DFT results

formula & symmetry & case & functional & remark & result \\
\hline
MoPdGe & No. 189 & under biaxial strain of -3% in the (10$\bar{1}$0) plane & PET-OMat-S (machine-learned potential) & - & strain energy 19.96 meV atom⁻¹; ⟨σ$_{∥}$⟩ (tension positive) -6.944 GPa \\
Mg$_{3}$P$_{2}$ & No. 224 & under biaxial strain of +1.5% in the (111) plane & PBE & - & strain energy 3.668 meV atom⁻¹; ⟨σ$_{∥}$⟩ (tension positive) 1.753 GPa \\
WReS$_{3}$Se & - & isolated sheet, -3% in-plane uniaxial strain perpendicular to the shortest lattice vector & MACE-MPA-0 (machine-learned potential) & - & strain energy 8.335 meV atom⁻¹; uniaxial stress as force per unit width (positive for tension) -2.845 N/m \\
Fe & No. 139 & under biaxial strain of -1.5% in the (001) plane & MACE-MPA-0 (machine-learned potential) & doubtful & strain energy 2.143 meV atom⁻¹; ⟨σ$_{∥}$⟩ (tension positive) -2.578 GPa \\
Fe$_{3}$Co$_{2}$Ni & No. 123 & under biaxial strain of +1.5% in the (001) plane & PET-OMat-S (machine-learned potential) & - & strain energy 1.937 meV atom⁻¹; ⟨σ$_{∥}$⟩ (tension positive) 2.043 GPa \\
anatase TiO2 & I41/amd & +1% biaxial strain in the (110) plane, other dimensions held & PBEsol & - & strain energy 2.448 meV atom⁻¹; ⟨σ$_{∥}$⟩ (tension positive) 3.870 GPa \\
CsRbCl$_{8}$ & No. 7 & under biaxial strain of +1.5% in the (100) plane & PBE & - & strain energy -0.119 meV atom⁻¹; ⟨σ$_{∥}$⟩ (tension positive) 0.091 GPa \\
Fe$_{3}$CoNi & No. 42 & under biaxial strain of -3.6% in the (100) plane & MEAM (force field) & - & strain energy 3.079 meV atom⁻¹; ⟨σ$_{∥}$⟩ (tension positive) -0.101 GPa \\
PtSn$_{4}$ & No. 68 & under biaxial strain of -2% in the (001) plane & MACE-MPA-0 (machine-learned potential) & - & strain energy 6.713 meV atom⁻¹; ⟨σ$_{∥}$⟩ (tension positive) -2.277 GPa \\
tetragonal BaTiO$_{3}$ & - & under biaxial strain of -0.5% in the (100) plane & r2SCAN & - & strain energy 0.458 meV atom⁻¹; ⟨σ$_{∥}$⟩ (tension positive) -1.166 GPa \\
CdHgS2 & R3m & +1% uniaxial strain along [11-20] & r²SCAN+D4 & - & strain energy 0.347 meV atom⁻¹; uniaxial stress (tension positive) 0.437 GPa \\
altaite (PbTe) & - & under biaxial strain of -0.5% in the (001) plane & PET-OMat-S (machine-learned potential) & - & strain energy 0.541 meV atom⁻¹; ⟨σ$_{∥}$⟩ (tension positive) -0.496 GPa \\
ScIn2N3 & Cmc21 & +0.5% uniaxial strain along [001] & MACE-MPA-0 (machine-learned potential) & - & strain energy 0.150 meV atom⁻¹; uniaxial stress (tension positive) 0.617 GPa \\
MoTe$_{2}$ & - & isolated sheet, +4.5% in-plane uniaxial strain perpendicular to the shortest lattice vector, other dimensions fixed & SevenNet-l3i5 (machine-learned potential) & - & strain energy 13.45 meV atom⁻¹; uniaxial stress as force per unit width (positive for tension) 2.509 N/m \\
Ba3ZrTi2O9 & Cmm2 & +1.6% biaxial strain in the (100) plane & rigid-ion Morse (force field) & doubtful & strain energy 7.171 meV atom⁻¹; ⟨σ$_{∥}$⟩ (tension positive) 5.205 GPa \\
VAl$_{3}$O$_{6}$ & No. 146 & under biaxial strain of -2% in the (0001) plane & PBE & doubtful & strain energy 11.92 meV atom⁻¹ \\